amorphous ternary oxide containing indium and gallium in a mole ratio of 2 to 1, O atom (bonded to 3 In and 1 Ga; 3.61 Å from the defect) at interstitial H (charge +1; as a hydroxyl; nearest metals Ga at 2.4 Å, In at 2.6 Å, Ga at 2.9 Å, In at 2.9 Å and In at 3.1 Å) | DFT (r2SCAN) (remark: such values missed their lab check; a learned potential made the glass) | quadrupole coupling C_Q of ¹⁷O: 2.73 MHz | field-gradient asymmetry η: 0.46
amorphous ternary oxide containing gallium and zinc in a mole ratio of 1 to 1, O atom (bonded to 1 Ga and 3 Zn; 3.63 Å from the defect) at interstitial H (charge +1; as a hydroxyl; nearest metals Ga at 2.3 Å, Ga at 2.3 Å, Zn at 2.4 Å, Ga at 2.7 Å and Zn at 3.0 Å) | DFT (r2SCAN) (remark: such values missed their lab check; a learned potential made the glass; includes a lasting rearrangement of the glass) | quadrupole coupling C_Q of ¹⁷O: -1.91 MHz | field-gradient asymmetry η: 0.07
amorphous In-Zn oxide (In:Zn = 1:2), O atom (bonded to 2 In and 2 Zn; 3.13 Å from the defect) at an O vacancy with one H 2.9 Å away (charge -1; as H on metal; the missing O was bonded to 4 Zn; the metals nearest to the vacant site are Zn at 1.5 Å, Zn at 1.6 Å, Zn at 1.8 Å, Zn at 2.3 Å and Zn at 3.2 Å) | DFT (r2SCAN) (remark: such values missed their lab check; a learned potential made the glass; it may ionize in a larger cell; metals trap two of the electrons, and in HSE06 such forms are almost never as stable as charge +1) | quadrupole coupling C_Q of ¹⁷O: -1.48 MHz | field-gradient asymmetry η: 0.44
InGaZnO4 with an amorphous structure, O atom (bonded to 2 In and 1 Ga; 3.58 Å from the defect) at an O vacancy with one H 4.1 Å away (charge -1; as H on metal; the missing O was bonded to 2 Ga and 1 Zn; the metals nearest to the vacant site are In at 2.0 Å, In at 2.1 Å, In at 2.4 Å, Ga at 2.8 Å and Ga at 3.5 Å) | HSE06 on r²SCAN geometries (remark: such values missed their lab check; a learned potential made the glass; it may ionize in a larger cell; metals trap two of the electrons, and in HSE06 such forms are almost never as stable as charge +1) | quadrupole coupling C_Q of ¹⁷O: 4.50 MHz